Simulation summary

* MoWSSe3 (P3m1), 1 + 1 superlattice: HSE03 calculated band-gap energy 1.04 eV
* PtSeTe, 2D form, two layers, parallel, Te over Se: PBE (remark: doubtful) EA 5.08 eV